Task: estimate the r²SCAN+SOC result for a neutral titanium vacancy in Ti2NbAl9 (space group I4/mmm) (48-atom supercell).
Answer: DOS near EF (about ±0.4 eV) 0.330 states/eV per atom

Q: What does r²SCAN+SOC give for a neutral Mo-on-Ta antisite in TaNb2W4Mo (space group Pmmm) (32-atom cell)?
A: The DOS near EF (about ±0.4 eV) is 0.476 states/eV per atom.

Q: What does mBEEF give for lead incorporated on the titanium sublattice in Ti2NAs (space group P63/mmc) (sublattice concentration 1/16)?
A: The DOS near EF (about ±0.4 eV) is 0.429 states/eV per atom.

Task: estimate the r²SCAN+rVV10 result for lithium incorporated on the platinum sublattice in L12 TiPt3 (space group Pm-3m) (sublattice concentration 1/24).
Answer: DOS near EF (about ±0.4 eV) 0.740 states/eV per atom

Task: estimate the HSE06 result for Hf4FeSi (space group P4/mcc).
Answer: DOS near EF (about ±0.4 eV) 0.672 states/eV per atom

Task: estimate the HSE12 result for a neutral platinum vacancy in RuPt (space group P4/nmm) (36-atom supercell).
Answer: DOS near EF (about ±0.4 eV) 0.652 states/eV per atom

Q: What does HSE06 give for Y9Al3N2 (space group P-3m1)?
A: The DOS near EF (about ±0.4 eV) is 0.613 states/eV per atom.

Task: estimate the r²SCAN+SOC result for Nb4MoSi3 (space group C2/c).
Answer: DOS near EF (about ±0.4 eV) 0.553 states/eV per atom

Q: What does LDA give for Au12InSi (space group R-3)?
A: The DOS near EF (about ±0.4 eV) is 0.279 states/eV per atom.

Q: What does PBEsol give for a neutral titanium antisite on the indium site in ZrTiPdIn (space group P4mm) (32-atom supercell)?
A: The DOS near EF (about ±0.4 eV) is 1.070 states/eV per atom.

Task: estimate the r²SCAN+SOC result for sodium incorporated on the calcium sublattice (next to 8 In, 3 Pt and 2 Sn) in Ca2Pt2In3Sn (space group Cm) (sublattice concentration 1/8).
Answer: DOS near EF (about ±0.4 eV) 0.349 states/eV per atom

Task: estimate the r2SCAN result for Ti3Mo2Co (space group P4/mmm).
Answer: DOS near EF (about ±0.4 eV) 1.027 states/eV per atom, spin polarization P close to the Fermi level 4.33 % and largest atomic spin magnetic moment 1.253 μ_B